1. wurtzite germanium carbide: GAM volume per atom 12.1 Å³ per atom